Relaxed structures from a DFT study of CoCp2 adsorbed on AlN(0001), with NH2 on three in four of the top Al atoms and NH3 on the rest

They can include metastable forms and reference structures, such as a clean host or a free molecule. Learned potentials proposed many of the starting structures, and made any amorphous part.

A slab (Al48C10CoH46N60, net moment 1 μB), relaxed in r2SCAN+rVV10 with the first 57 atoms held:
165
Lattice="10.7517 0 0 -5.3759 9.3113 0 0 0 33" pbc="T T F"
H 1.787 0.009 5
H -0.886 1.552 5
H 1.786 3.095 5
H 7.163 3.113 5
H 4.49 4.656 5
H 1.787 6.216 5
H 7.163 6.199 5
H -0.885 7.759 5
H 1.787 9.303 5
N 7.169 0.002 6.022
N 4.48 1.552 6.023
N 9.854 1.552 6.022
N 1.793 3.106 6.022
N 7.169 3.103 6.022
N -0.896 4.656 6.023
N 4.478 4.656 6.022
N -3.583 6.209 6.023
N 1.793 6.206 6.022
N -0.897 7.76 6.023
N 4.48 7.759 6.023
N -3.583 9.31 6.023
Al 3.621 0.063 6.587
Al 0.896 1.552 6.617
Al 6.199 1.552 6.587
Al 3.62 3.041 6.587
Al -1.755 3.167 6.587
Al 0.823 4.656 6.587
Al 6.272 4.656 6.617
Al -1.755 6.144 6.587
Al 3.62 6.271 6.587
Al 0.896 7.76 6.617
Al 6.199 7.759 6.587
Al 3.621 9.248 6.587
N 3.584 0 8.482
N 8.96 0 8.482
N 0.896 1.552 8.482
N 6.272 1.552 8.482
N -1.792 3.104 8.482
N 3.584 3.104 8.482
N 0.896 4.656 8.482
N 6.272 4.656 8.482
N -1.792 6.207 8.482
N 3.584 6.207 8.482
N -4.48 7.759 8.482
N 0.896 7.759 8.482
Al 1.792 0 9.07
Al 7.168 0 9.07
Al -0.896 1.552 9.07
Al 4.48 1.552 9.07
Al 1.792 3.104 9.07
Al 7.168 3.104 9.07
Al -0.896 4.656 9.07
Al 4.48 4.656 9.07
Al -3.584 6.207 9.07
Al 1.792 6.207 9.07
Al -0.896 7.759 9.07
Al 4.48 7.759 9.07
N 1.791 0.006 10.945
N 4.484 4.652 10.95
N 7.163 6.203 10.946
N -0.89 7.757 10.946
N -0.893 1.549 10.952
N 4.481 1.553 10.957
N 1.787 3.103 10.95
N 7.169 3.108 10.953
N -0.895 4.654 10.958
N 1.794 6.214 10.95
N 4.478 7.759 10.958
N 1.788 9.31 10.953
Al 8.954 0.004 11.569
Al 0.895 1.552 11.581
Al 6.277 1.556 11.568
Al 3.577 3.107 11.563
Al 8.961 3.096 11.569
Al 0.903 4.662 11.563
Al 6.271 4.654 11.583
Al -1.798 6.211 11.554
Al 3.586 6.199 11.565
Al -4.473 7.762 11.553
Al 0.897 7.76 11.582
Al -1.793 9.304 11.554
N 3.567 3.099 13.444
N 0.902 4.678 13.445
N -1.804 6.211 13.43
N 3.598 6.192 13.45
N -4.47 7.766 13.428
N -1.79 9.298 13.43
N 0.896 1.551 13.458
N 6.273 1.564 13.454
N -1.782 3.095 13.454
N 6.271 4.654 13.463
N 0.897 7.76 13.461
N 3.572 9.308 13.455
Al 4.471 1.546 13.97
Al -0.896 4.664 13.97
Al 4.489 7.756 13.969
Al 1.8 0.004 14.064
Al 7.153 0.005 14.09
Al 9.862 1.539 14.094
Al 1.77 3.113 14.073
Al 7.179 3.113 14.09
Al 4.484 4.63 14.085
Al 1.81 6.225 14.081
Al 7.159 6.213 14.065
Al -0.897 7.749 14.065
N 1.866 0.082 15.929
N 6.998 0.055 15.935
N 9.886 1.379 15.94
N 4.408 1.475 15.904
N 1.583 3.146 15.899
N 7.297 3.218 15.936
N 4.53 4.436 15.928
N -0.936 4.747 15.902
N 7.042 6.228 15.928
N 1.942 6.375 15.924
N -0.86 7.645 15.931
N 4.569 7.736 15.902
H 1.014 0.545 16.242
H 5.198 0.9 16.22
H 3.506 1.03 16.178
H -1.833 4.352 16.213
H 7.065 5.258 16.239
H -0.872 5.749 16.18
H 5.406 7.178 16.176
H -0.037 8.161 16.241
H 4.671 8.707 16.221
H 4.492 2.431 16.264
H -0.158 4.193 16.272
H 3.694 7.33 16.251
H 7.175 0.921 16.423
H 9.049 1.09 16.423
H 7.958 2.629 16.421
H 1.77 3.976 16.441
H 3.668 4.204 16.403
H 2.52 5.704 16.41
H -2.915 6.65 16.395
H -1.63 8.123 16.386
H -3.546 8.488 16.383
H -0.363 2.071 16.483
H 1.825 2.347 16.469
H 6.437 3.302 16.463
H 5.047 5.094 16.497
H 1.098 6.508 16.466
H 1.976 8.58 16.465
H 3.102 5.342 18.925
C 2.366 4.554 18.957
C 0.956 4.719 19.005
H 0.426 5.659 18.954
C 1.37 2.46 19.136
H -0.72 3.224 19.086
C 2.623 3.166 19.13
C 0.342 3.418 19.063
H 1.249 1.391 19.215
H 3.599 2.706 19.191
Co 1.525 3.791 20.754
H 0.421 5.908 22.237
C 0.947 4.971 22.339
H 3.093 5.592 22.347
C 2.354 4.81 22.42
H 3.58 2.947 22.473
C 2.606 3.413 22.462
H -0.735 3.486 22.468
C 0.327 3.678 22.476
H 1.224 1.65 22.62
C 1.349 2.719 22.556

A slab (Al48C10CoH46N60, net moment 1 μB), relaxed in r2SCAN+rVV10 with the first 57 atoms held:
165
Lattice="10.7517 0 0 -5.3759 9.3113 0 0 0 33" pbc="T T F"
H 1.787 0.009 5
H -0.886 1.552 5
H 1.786 3.095 5
H 7.163 3.113 5
H 4.49 4.656 5
H 1.787 6.216 5
H 7.163 6.199 5
H -0.885 7.759 5
H 1.787 9.303 5
N 7.169 0.002 6.022
N 4.48 1.552 6.023
N 9.854 1.552 6.022
N 1.793 3.106 6.022
N 7.169 3.103 6.022
N -0.896 4.656 6.023
N 4.478 4.656 6.022
N -3.583 6.209 6.023
N 1.793 6.206 6.022
N -0.897 7.76 6.023
N 4.48 7.759 6.023
N -3.583 9.31 6.023
Al 3.621 0.063 6.587
Al 0.896 1.552 6.617
Al 6.199 1.552 6.587
Al 3.62 3.041 6.587
Al -1.755 3.167 6.587
Al 0.823 4.656 6.587
Al 6.272 4.656 6.617
Al -1.755 6.144 6.587
Al 3.62 6.271 6.587
Al 0.896 7.76 6.617
Al 6.199 7.759 6.587
Al 3.621 9.248 6.587
N 3.584 0 8.482
N 8.96 0 8.482
N 0.896 1.552 8.482
N 6.272 1.552 8.482
N -1.792 3.104 8.482
N 3.584 3.104 8.482
N 0.896 4.656 8.482
N 6.272 4.656 8.482
N -1.792 6.207 8.482
N 3.584 6.207 8.482
N -4.48 7.759 8.482
N 0.896 7.759 8.482
Al 1.792 0 9.07
Al 7.168 0 9.07
Al -0.896 1.552 9.07
Al 4.48 1.552 9.07
Al 1.792 3.104 9.07
Al 7.168 3.104 9.07
Al -0.896 4.656 9.07
Al 4.48 4.656 9.07
Al -3.584 6.207 9.07
Al 1.792 6.207 9.07
Al -0.896 7.759 9.07
Al 4.48 7.759 9.07
N 1.791 0.006 10.948
N -0.889 1.552 10.947
N 7.165 3.11 10.947
N 7.164 6.204 10.947
N -0.89 7.758 10.948
N 1.789 9.306 10.947
N 4.478 1.553 10.957
N 1.79 3.103 10.954
N -0.894 4.657 10.957
N 4.482 4.654 10.954
N 1.792 6.21 10.954
N 4.48 7.757 10.957
Al 8.958 0.005 11.555
Al 0.898 1.553 11.584
Al 6.277 1.552 11.554
Al 3.58 3.108 11.572
Al 8.958 3.099 11.554
Al 0.901 4.658 11.572
Al 6.269 4.658 11.582
Al -1.797 6.212 11.559
Al 3.584 6.202 11.572
Al -4.473 7.762 11.559
Al 0.896 7.758 11.582
Al -1.793 9.305 11.56
N 8.959 0.007 13.43
N 6.278 1.552 13.429
N 8.956 3.099 13.429
N -1.802 6.211 13.437
N -4.47 7.767 13.437
N -1.789 9.3 13.439
N 0.9 1.554 13.464
N 3.577 3.102 13.461
N 0.896 4.664 13.462
N 6.267 4.659 13.461
N 3.591 6.204 13.461
N 0.897 7.757 13.463
Al 4.487 1.543 13.976
Al -0.909 4.654 13.976
Al 4.487 7.771 13.974
Al 1.799 0.007 14.075
Al 7.171 0.004 14.067
Al 9.854 1.552 14.069
Al 1.781 3.106 14.094
Al 7.169 3.105 14.061
Al 4.484 4.646 14.095
Al 1.8 6.217 14.091
Al 7.158 6.21 14.073
Al -0.893 7.749 14.072
N 1.881 0.08 15.936
N 4.524 1.451 15.911
N 9.876 1.505 15.93
N 1.651 3.146 15.942
N 7.201 3.146 15.922
N 4.513 4.515 15.942
N -1.003 4.663 15.914
N 7.054 6.24 15.933
N 1.904 6.308 15.94
N -0.868 7.636 15.934
N 4.545 7.848 15.908
N 1.722 9.31 15.925
H 5.37 0.91 16.181
H 3.66 0.975 16.226
H -0.074 2.062 16.231
H 6.315 3.556 16.224
H -1.889 4.198 16.193
H -0.983 5.649 16.227
H 5.387 7.34 16.229
H 1.809 8.337 16.223
H 4.583 8.847 16.186
H 1.098 0.582 16.34
H 7.193 2.224 16.341
H 4.587 2.388 16.312
H -0.215 4.138 16.298
H 7.011 5.31 16.334
H 3.7 7.427 16.298
H -0.037 8.073 16.317
H 7.859 0.46 16.409
H 9.087 1.972 16.364
H 1.784 4.033 16.404
H 3.692 4.157 16.409
H 2.615 5.741 16.381
H -2.892 6.655 16.388
H -1.629 8.134 16.383
H -3.542 8.485 16.389
H 2.028 2.41 16.524
H 4.959 5.203 16.534
H 1.076 6.318 16.52
H 9.385 0.47 18.281
H 2.557 7.497 18.313
H 6.489 2.229 18.373
H -0.229 9.19 18.366
C 5.448 0.429 19.245
C 6.16 1.685 19.245
C 2.941 8.012 19.183
C 3.712 9.232 19.164
Co 7.272 0.176 20.178
C 9.357 0.279 20.496
C 2.789 7.594 20.526
C 5.19 0.058 20.585
C 6.389 2.051 20.582
H 9.884 1.159 20.829
H 6.929 2.919 20.925
H 2.25 6.725 20.87
H -0.689 8.475 20.916
C 3.348 8.617 21.342
C 5.854 1.008 21.413
H 3.35 8.632 22.422
H 5.899 0.982 22.491

A slab (Al48C10CoH46N60, net moment 1 μB), relaxed in r2SCAN+rVV10 with the first 57 atoms held:
165
Lattice="10.7517 0 0 -5.3759 9.3113 0 0 0 33" pbc="T T F"
H 1.787 0.009 5
H -0.886 1.552 5
H 1.786 3.095 5
H 7.163 3.113 5
H 4.49 4.656 5
H 1.787 6.216 5
H 7.163 6.199 5
H -0.885 7.759 5
H 1.787 9.303 5
N 7.169 0.002 6.022
N 4.48 1.552 6.023
N 9.854 1.552 6.022
N 1.793 3.106 6.022
N 7.169 3.103 6.022
N -0.896 4.656 6.023
N 4.478 4.656 6.022
N -3.583 6.209 6.023
N 1.793 6.206 6.022
N -0.897 7.76 6.023
N 4.48 7.759 6.023
N -3.583 9.31 6.023
Al 3.621 0.063 6.587
Al 0.896 1.552 6.617
Al 6.199 1.552 6.587
Al 3.62 3.041 6.587
Al -1.755 3.167 6.587
Al 0.823 4.656 6.587
Al 6.272 4.656 6.617
Al -1.755 6.144 6.587
Al 3.62 6.271 6.587
Al 0.896 7.76 6.617
Al 6.199 7.759 6.587
Al 3.621 9.248 6.587
N 3.584 0 8.482
N 8.96 0 8.482
N 0.896 1.552 8.482
N 6.272 1.552 8.482
N -1.792 3.104 8.482
N 3.584 3.104 8.482
N 0.896 4.656 8.482
N 6.272 4.656 8.482
N -1.792 6.207 8.482
N 3.584 6.207 8.482
N -4.48 7.759 8.482
N 0.896 7.759 8.482
Al 1.792 0 9.07
Al 7.168 0 9.07
Al -0.896 1.552 9.07
Al 4.48 1.552 9.07
Al 1.792 3.104 9.07
Al 7.168 3.104 9.07
Al -0.896 4.656 9.07
Al 4.48 4.656 9.07
Al -3.584 6.207 9.07
Al 1.792 6.207 9.07
Al -0.896 7.759 9.07
Al 4.48 7.759 9.07
N 1.79 0.006 10.948
N -0.889 1.552 10.947
N 7.164 3.109 10.947
N 7.163 6.204 10.947
N -0.89 7.759 10.947
N 1.789 9.306 10.947
N 4.478 1.554 10.957
N 1.79 3.103 10.954
N -0.894 4.657 10.956
N 4.481 4.654 10.954
N 1.793 6.211 10.954
N 4.479 7.758 10.957
Al 8.957 0.005 11.557
Al 0.898 1.554 11.584
Al 6.277 1.552 11.556
Al 3.579 3.108 11.573
Al 8.957 3.098 11.553
Al 0.902 4.658 11.57
Al 6.269 4.657 11.582
Al -1.797 6.213 11.555
Al 3.584 6.203 11.573
Al -4.474 7.763 11.559
Al 0.897 7.758 11.583
Al -1.793 9.306 11.559
N 8.958 0.007 13.433
N 6.278 1.55 13.431
N 8.955 3.098 13.428
N -1.803 6.213 13.432
N -4.472 7.769 13.438
N -1.79 9.302 13.437
N 0.899 1.556 13.466
N 3.577 3.102 13.464
N 0.896 4.664 13.459
N 6.268 4.658 13.462
N 3.591 6.204 13.462
N 0.897 7.756 13.463
Al 4.487 1.543 13.978
Al -0.91 4.655 13.965
Al 4.485 7.772 13.979
Al 1.799 0.009 14.073
Al 7.169 0.002 14.071
Al 9.853 1.553 14.072
Al 1.78 3.109 14.096
Al 7.17 3.101 14.065
Al 4.485 4.647 14.096
Al 1.799 6.216 14.094
Al 7.159 6.211 14.067
Al -0.893 7.751 14.067
N 7.106 -0.001 15.931
N 1.881 0.078 15.936
N 4.521 1.454 15.916
N 9.883 1.502 15.933
N 7.192 3.148 15.925
N 1.648 3.153 15.944
N 4.518 4.514 15.943
N -0.999 4.665 15.897
N 7.068 6.247 15.928
N 1.908 6.303 15.938
N -0.869 7.647 15.929
N 4.543 7.848 15.917
H 5.365 0.916 16.194
H 3.656 0.979 16.227
H -0.071 2.064 16.232
H 6.299 3.559 16.206
H -1.879 4.2 16.19
H -0.978 5.65 16.21
H 5.386 7.338 16.23
H 1.817 8.338 16.231
H 4.584 8.848 16.194
H 1.088 0.571 16.334
H 4.581 2.396 16.305
H -0.201 4.148 16.271
H 7.015 5.315 16.325
H 3.697 7.428 16.305
H -0.04 8.089 16.314
H 7.886 0.456 16.39
H 9.094 1.95 16.385
H 7.183 2.236 16.368
H 1.781 4.041 16.408
H 3.688 4.17 16.405
H 2.63 5.761 16.392
H -2.858 6.639 16.367
H -1.63 8.148 16.376
H -3.543 8.475 16.373
H 2.018 2.416 16.528
H 4.965 5.197 16.541
H 1.1 6.339 16.544
H -0.465 6.512 18.173
H 7.105 3.994 18.36
H -0.336 3.819 18.522
H 6.862 6.662 18.561
C -0.348 5.981 19.107
C -0.316 4.574 19.295
C 7.064 4.565 19.278
C 6.929 5.966 19.383
Co -1.999 5.29 20.245
C -0.392 6.565 20.402
C 7.151 4.016 20.61
H -0.477 7.621 20.612
C -0.201 4.301 20.704
C 7.038 6.294 20.77
H 7.252 2.969 20.85
H -0.143 3.321 21.151
H -3.73 7.292 21.182
C -0.238 5.529 21.386
C 7.087 5.081 21.53
H -0.216 5.67 22.455
H 7.154 5.008 22.604

A slab (Al48C10CoH46N60, net moment 1 μB), relaxed in r2SCAN+rVV10 with the first 57 atoms held:
165
Lattice="10.7517 0 0 -5.3759 9.3113 0 0 0 33" pbc="T T F"
H 1.787 0.009 5
H -0.886 1.552 5
H 1.786 3.095 5
H 7.163 3.113 5
H 4.49 4.656 5
H 1.787 6.216 5
H 7.163 6.199 5
H -0.885 7.759 5
H 1.787 9.303 5
N 7.169 0.002 6.022
N 4.48 1.552 6.023
N 9.854 1.552 6.022
N 1.793 3.106 6.022
N 7.169 3.103 6.022
N -0.896 4.656 6.023
N 4.478 4.656 6.022
N -3.583 6.209 6.023
N 1.793 6.206 6.022
N -0.897 7.76 6.023
N 4.48 7.759 6.023
N -3.583 9.31 6.023
Al 3.621 0.063 6.587
Al 0.896 1.552 6.617
Al 6.199 1.552 6.587
Al 3.62 3.041 6.587
Al -1.755 3.167 6.587
Al 0.823 4.656 6.587
Al 6.272 4.656 6.617
Al -1.755 6.144 6.587
Al 3.62 6.271 6.587
Al 0.896 7.76 6.617
Al 6.199 7.759 6.587
Al 3.621 9.248 6.587
N 3.584 0 8.482
N 8.96 0 8.482
N 0.896 1.552 8.482
N 6.272 1.552 8.482
N -1.792 3.104 8.482
N 3.584 3.104 8.482
N 0.896 4.656 8.482
N 6.272 4.656 8.482
N -1.792 6.207 8.482
N 3.584 6.207 8.482
N -4.48 7.759 8.482
N 0.896 7.759 8.482
Al 1.792 0 9.07
Al 7.168 0 9.07
Al -0.896 1.552 9.07
Al 4.48 1.552 9.07
Al 1.792 3.104 9.07
Al 7.168 3.104 9.07
Al -0.896 4.656 9.07
Al 4.48 4.656 9.07
Al -3.584 6.207 9.07
Al 1.792 6.207 9.07
Al -0.896 7.759 9.07
Al 4.48 7.759 9.07
N 1.791 0.005 10.948
N -0.889 1.552 10.947
N 7.165 3.109 10.947
N 7.164 6.204 10.947
N -0.891 7.758 10.948
N 1.789 9.306 10.947
N 4.478 1.553 10.957
N 1.79 3.103 10.954
N -0.894 4.657 10.956
N 4.482 4.654 10.954
N 1.792 6.21 10.954
N 4.48 7.757 10.957
Al 8.958 0.004 11.555
Al 0.898 1.553 11.584
Al 6.277 1.552 11.554
Al 3.579 3.107 11.572
Al 8.958 3.099 11.554
Al 0.901 4.657 11.572
Al 6.269 4.657 11.582
Al -1.797 6.211 11.559
Al 3.583 6.202 11.571
Al -4.473 7.762 11.559
Al 0.896 7.757 11.582
Al -1.793 9.304 11.56
N 8.959 0.006 13.43
N 6.278 1.551 13.43
N 8.956 3.098 13.43
N -1.803 6.21 13.437
N -4.47 7.766 13.437
N -1.789 9.3 13.439
N 0.9 1.554 13.464
N 3.577 3.101 13.461
N 0.896 4.663 13.462
N 6.267 4.658 13.461
N 3.591 6.203 13.46
N 0.897 7.756 13.463
Al 4.487 1.543 13.976
Al -0.909 4.653 13.976
Al 4.486 7.77 13.974
Al 1.799 0.006 14.075
Al 7.17 0.003 14.067
Al 9.854 1.551 14.07
Al 1.781 3.106 14.094
Al 7.169 3.104 14.062
Al 4.484 4.645 14.095
Al 1.799 6.216 14.09
Al 7.158 6.209 14.073
Al -0.894 7.748 14.071
N 1.881 0.078 15.936
N 4.523 1.449 15.911
N 9.877 1.501 15.931
N 1.65 3.143 15.942
N 7.2 3.145 15.923
N 4.513 4.513 15.942
N -1.003 4.66 15.914
N 7.054 6.239 15.933
N 1.904 6.306 15.939
N -0.868 7.633 15.934
N 4.544 7.846 15.908
N 1.721 9.307 15.925
H 5.369 0.908 16.18
H 3.66 0.973 16.226
H -0.074 2.059 16.232
H 6.314 3.554 16.225
H -1.889 4.196 16.192
H -0.983 5.646 16.228
H 5.387 7.338 16.228
H 1.808 8.333 16.222
H 4.582 8.845 16.185
H 1.096 0.578 16.339
H 7.194 2.223 16.343
H 4.587 2.385 16.313
H -0.215 4.136 16.297
H 7.009 5.308 16.333
H 3.7 7.425 16.298
H -0.037 8.072 16.315
H 7.853 0.459 16.415
H 9.088 1.964 16.368
H 1.784 4.03 16.406
H 3.692 4.155 16.408
H 2.615 5.737 16.379
H -2.892 6.652 16.388
H -1.629 8.132 16.383
H -3.541 8.483 16.388
H 2.026 2.406 16.523
H 4.957 5.201 16.534
H 1.075 6.314 16.519
H 9.405 0.434 18.289
H 2.555 7.475 18.295
H 6.491 2.211 18.379
H -0.215 9.165 18.35
C 5.457 0.399 19.234
C 6.159 1.658 19.244
C 2.938 7.981 19.171
C 3.723 9.19 19.164
Co 7.269 0.133 20.172
C 9.344 0.231 20.502
C 2.781 7.545 20.512
C 5.185 0.018 20.573
C 6.397 2 20.586
H 9.868 1.109 20.848
H 2.238 6.674 20.843
H 6.941 2.862 20.94
H -0.699 8.434 20.892
C 3.338 8.555 21.339
C 5.843 0.958 21.409
H 3.335 8.562 22.419
H 5.884 0.925 22.488

A slab (Al48C10CoH46N60, net moment 1 μB), relaxed in r2SCAN+rVV10 with the first 57 atoms held:
165
Lattice="10.7517 0 0 -5.3759 9.3113 0 0 0 33" pbc="T T F"
H 1.787 0.009 5
H -0.886 1.552 5
H 1.786 3.095 5
H 7.163 3.113 5
H 4.49 4.656 5
H 1.787 6.216 5
H 7.163 6.199 5
H -0.885 7.759 5
H 1.787 9.303 5
N 7.169 0.002 6.022
N 4.48 1.552 6.023
N 9.854 1.552 6.022
N 1.793 3.106 6.022
N 7.169 3.103 6.022
N -0.896 4.656 6.023
N 4.478 4.656 6.022
N -3.583 6.209 6.023
N 1.793 6.206 6.022
N -0.897 7.76 6.023
N 4.48 7.759 6.023
N -3.583 9.31 6.023
Al 3.621 0.063 6.587
Al 0.896 1.552 6.617
Al 6.199 1.552 6.587
Al 3.62 3.041 6.587
Al -1.755 3.167 6.587
Al 0.823 4.656 6.587
Al 6.272 4.656 6.617
Al -1.755 6.144 6.587
Al 3.62 6.271 6.587
Al 0.896 7.76 6.617
Al 6.199 7.759 6.587
Al 3.621 9.248 6.587
N 3.584 0 8.482
N 8.96 0 8.482
N 0.896 1.552 8.482
N 6.272 1.552 8.482
N -1.792 3.104 8.482
N 3.584 3.104 8.482
N 0.896 4.656 8.482
N 6.272 4.656 8.482
N -1.792 6.207 8.482
N 3.584 6.207 8.482
N -4.48 7.759 8.482
N 0.896 7.759 8.482
Al 1.792 0 9.07
Al 7.168 0 9.07
Al -0.896 1.552 9.07
Al 4.48 1.552 9.07
Al 1.792 3.104 9.07
Al 7.168 3.104 9.07
Al -0.896 4.656 9.07
Al 4.48 4.656 9.07
Al -3.584 6.207 9.07
Al 1.792 6.207 9.07
Al -0.896 7.759 9.07
Al 4.48 7.759 9.07
N 1.79 0.007 10.945
N 7.162 6.202 10.946
N -0.889 7.757 10.945
N -0.893 1.549 10.952
N 4.48 1.554 10.958
N 1.786 3.103 10.951
N 7.169 3.108 10.951
N -0.894 4.654 10.958
N 4.483 4.651 10.95
N 1.794 6.212 10.951
N 4.478 7.759 10.957
N 1.788 9.31 10.952
Al 8.954 0.003 11.567
Al 0.895 1.554 11.583
Al 6.278 1.556 11.567
Al 3.575 3.107 11.566
Al 8.96 3.096 11.568
Al 0.903 4.661 11.568
Al 6.27 4.653 11.582
Al -1.798 6.211 11.552
Al 3.586 6.199 11.566
Al -4.474 7.763 11.551
Al 0.898 7.759 11.582
Al -1.793 9.304 11.552
N -1.804 6.211 13.427
N 3.598 6.193 13.45
N -4.471 7.768 13.425
N -1.79 9.299 13.427
N 0.895 1.554 13.462
N 6.275 1.564 13.452
N -1.784 3.095 13.453
N 3.564 3.1 13.451
N 0.902 4.674 13.453
N 6.269 4.653 13.46
N 0.897 7.758 13.461
N 3.572 9.307 13.453
Al 4.473 1.546 13.967
Al -0.9 4.663 13.97
Al 4.49 7.758 13.969
Al 1.801 0.004 14.061
Al 7.154 0.004 14.087
Al 9.858 1.538 14.092
Al 1.769 3.11 14.088
Al 7.178 3.113 14.093
Al 4.485 4.632 14.086
Al 1.811 6.225 14.083
Al 7.158 6.212 14.056
Al -0.899 7.75 14.062
N 1.874 0.087 15.924
N 7.004 0.061 15.934
N 9.894 1.385 15.936
N 4.42 1.466 15.895
N 1.585 3.161 15.93
N 7.294 3.219 15.937
N 4.534 4.449 15.927
N -0.935 4.747 15.9
N 7.048 6.236 15.918
N 1.953 6.369 15.925
N -0.842 7.632 15.921
N 4.582 7.751 15.901
H 1.024 0.551 16.241
H 5.209 0.887 16.207
H 3.52 1.018 16.168
H -1.832 4.362 16.221
H 7.078 5.267 16.236
H -0.86 5.753 16.168
H 5.418 7.194 16.178
H -0.015 8.141 16.232
H 4.687 8.725 16.213
H 4.509 2.411 16.277
H -0.162 4.19 16.272
H 3.713 7.351 16.266
H 7.187 0.938 16.401
H 9.061 1.117 16.438
H 7.965 2.66 16.441
H 1.789 4.029 16.406
H 3.685 4.186 16.407
H 2.581 5.746 16.413
H -2.9 6.665 16.361
H -1.6 8.073 16.428
H -3.537 8.492 16.377
H -0.338 2.076 16.462
H 1.889 2.392 16.512
H 6.442 3.317 16.474
H 5.056 5.091 16.507
H 1.126 6.519 16.487
H 2.008 8.601 16.466
H 2.979 0.141 18.276
H 0.3 9.265 18.291
H 0.124 5.981 18.4
H -2.575 6.058 18.41
C 3.608 0.149 19.155
C 5.048 0.051 19.165
C -1.94 6.046 19.283
C -0.498 6.006 19.281
Co -1.133 7.753 20.187
C 5.494 0.126 20.504
C 3.171 0.237 20.489
C -0.046 5.982 20.62
C -2.369 6.096 20.621
H 6.516 0.066 20.843
H 2.147 0.287 20.827
H 0.98 5.967 20.951
H -3.389 6.169 20.964
C 4.332 0.146 21.328
C -1.197 6.133 21.448
H 4.326 0.153 22.408
H -1.193 6.202 22.525

A slab (Al48C10CoH46N60, net moment 1 μB), relaxed in r2SCAN+rVV10 with the first 57 atoms held:
165
Lattice="10.7517 0 0 -5.3759 9.3113 0 0 0 33" pbc="T T F"
H 1.787 0.009 5
H -0.886 1.552 5
H 1.786 3.095 5
H 7.163 3.113 5
H 4.49 4.656 5
H 1.787 6.216 5
H 7.163 6.199 5
H -0.885 7.759 5
H 1.787 9.303 5
N 7.169 0.002 6.022
N 4.48 1.552 6.023
N 9.854 1.552 6.022
N 1.793 3.106 6.022
N 7.169 3.103 6.022
N -0.896 4.656 6.023
N 4.478 4.656 6.022
N -3.583 6.209 6.023
N 1.793 6.206 6.022
N -0.897 7.76 6.023
N 4.48 7.759 6.023
N -3.583 9.31 6.023
Al 3.621 0.063 6.587
Al 0.896 1.552 6.617
Al 6.199 1.552 6.587
Al 3.62 3.041 6.587
Al -1.755 3.167 6.587
Al 0.823 4.656 6.587
Al 6.272 4.656 6.617
Al -1.755 6.144 6.587
Al 3.62 6.271 6.587
Al 0.896 7.76 6.617
Al 6.199 7.759 6.587
Al 3.621 9.248 6.587
N 3.584 0 8.482
N 8.96 0 8.482
N 0.896 1.552 8.482
N 6.272 1.552 8.482
N -1.792 3.104 8.482
N 3.584 3.104 8.482
N 0.896 4.656 8.482
N 6.272 4.656 8.482
N -1.792 6.207 8.482
N 3.584 6.207 8.482
N -4.48 7.759 8.482
N 0.896 7.759 8.482
Al 1.792 0 9.07
Al 7.168 0 9.07
Al -0.896 1.552 9.07
Al 4.48 1.552 9.07
Al 1.792 3.104 9.07
Al 7.168 3.104 9.07
Al -0.896 4.656 9.07
Al 4.48 4.656 9.07
Al -3.584 6.207 9.07
Al 1.792 6.207 9.07
Al -0.896 7.759 9.07
Al 4.48 7.759 9.07
N 1.79 0.007 10.945
N 7.162 6.202 10.946
N -0.889 7.757 10.945
N -0.893 1.549 10.952
N 4.481 1.554 10.958
N 1.786 3.103 10.951
N 7.169 3.108 10.951
N -0.894 4.654 10.958
N 4.483 4.652 10.95
N 1.794 6.212 10.951
N 4.478 7.759 10.957
N 1.788 9.309 10.952
Al 8.954 0.003 11.568
Al 0.895 1.554 11.582
Al 6.279 1.556 11.567
Al 3.575 3.108 11.566
Al 8.96 3.096 11.568
Al 0.903 4.661 11.568
Al 6.27 4.653 11.582
Al -1.798 6.211 11.552
Al 3.585 6.199 11.567
Al -4.474 7.762 11.551
Al 0.898 7.759 11.582
Al -1.793 9.304 11.551
N -1.804 6.211 13.427
N -4.471 7.767 13.425
N -1.79 9.299 13.426
N 0.895 1.554 13.461
N 6.276 1.563 13.451
N -1.784 3.094 13.452
N 3.564 3.101 13.45
N 0.902 4.674 13.453
N 6.269 4.653 13.46
N 3.598 6.193 13.451
N 0.896 7.759 13.462
N 3.572 9.307 13.453
Al 4.474 1.546 13.963
Al -0.9 4.663 13.968
Al 4.49 7.757 13.97
Al 1.801 0.004 14.059
Al 7.154 0.004 14.089
Al 9.858 1.538 14.091
Al 1.769 3.11 14.087
Al 7.178 3.112 14.093
Al 4.485 4.632 14.087
Al 1.81 6.225 14.085
Al 7.158 6.212 14.057
Al -0.899 7.75 14.062
N 1.874 0.091 15.92
N 7.003 0.06 15.936
N 9.895 1.384 15.935
N 4.423 1.465 15.89
N 1.586 3.162 15.93
N 7.295 3.216 15.936
N 4.536 4.448 15.927
N -0.933 4.747 15.898
N 7.054 6.236 15.92
N 1.958 6.365 15.927
N -0.841 7.633 15.923
N 4.586 7.751 15.902
H 1.021 0.55 16.238
H 5.212 0.883 16.198
H 3.522 1.018 16.16
H -1.829 4.364 16.222
H 7.08 5.268 16.24
H -0.858 5.754 16.161
H 5.423 7.195 16.179
H -0.011 8.138 16.231
H 4.691 8.726 16.213
H 4.514 2.408 16.276
H -0.157 4.191 16.268
H 3.718 7.351 16.27
H 7.187 0.935 16.406
H 9.062 1.116 16.436
H 7.969 2.659 16.439
H 1.796 4.029 16.405
H 3.692 4.179 16.413
H 2.601 5.744 16.399
H -2.888 6.658 16.36
H -1.595 8.077 16.435
H -3.524 8.499 16.381
H -0.339 2.077 16.461
H 1.892 2.392 16.51
H 6.446 3.316 16.477
H 5.062 5.087 16.509
H 1.137 6.494 16.504
H 2.001 8.596 16.468
H 2.818 0.423 18.243
H 5.497 0.073 18.328
H -0.417 6.177 18.4
H -3.098 6.408 18.56
C 3.428 0.434 19.135
C 4.857 0.24 19.183
C -0.983 6.243 19.317
C -2.416 6.364 19.397
Co -1.44 8.032 20.228
C 5.282 0.335 20.53
C 2.971 0.581 20.457
C -0.455 6.194 20.633
H 1.946 0.701 20.771
C -2.758 6.48 20.756
H 6.292 0.224 20.892
H 0.586 6.112 20.902
H -3.748 6.629 21.157
C 4.109 0.451 21.326
C -1.539 6.432 21.519
H 4.08 0.492 22.404
H -1.471 6.514 22.594
